Calculated properties

Within r2SCAN, the (100) surface of NaAuO2 in P21/c (remark: may be polar) is found to have an E_surf of 1.80 J m⁻².
Within r2SCAN, Ba2HoTaO6 in I4/m is found to have a cell volume per atom of 15.0 A^3/atom.
Within r2SCAN, the SrAcIn(0001) surface in P63/mmc, hexagonal is found to have an E_surf of 0.68 J m⁻².
Within HSE06, Mg3WO6 in P21/c is found to have a theoretical energy band gap of 4.66 eV.